DFT results

compound & space group & case & functional & E_vac − EF [eV] \\
\hline
(010) Mo3ZrC2N2 surface & C2/m, no. 12 & film thickness 7.4 Å & hybrid DFT (HSE06) & 3.6 \\